Simulation summary

## monoclinic AlCo₃GaIn₂ (space group C2/m)
r2SCAN results
average bond length from Al to its 6 closest atoms: 2.556 angstrom
average bond length from In to its 6 closest atoms: 2.580 angstrom